DFT results

B2 IrAl by SCAN → average electron speed at the Fermi level 3.951 10⁵ m/s, unscreened plasma energy averaged over polarisation directions 4.217 eV, orientationally averaged ρλ figure of merit 26.00 10⁻¹⁶ Ω m²
L12 Pd3Au (Pm-3m) by RPBE (remark: doubtful) → average electron speed at the Fermi level 2.423 10⁵ m/s
ZnPbS2 (P4mm), under 2 GPa by LDA → average electron speed at the Fermi level 5.044 10⁵ m/s
MgIn3 (P4/mmm), input structure in space group P4/mmm by MS2 (remark: doubtful) → average electron speed at the Fermi level 9.315 10⁵ m/s